With PBEsol, we obtain for LiAgIn₂Te₄ (I4̄) (remark: without LO-TO splitting) a top zone-centre optical mode of 325 cm⁻¹.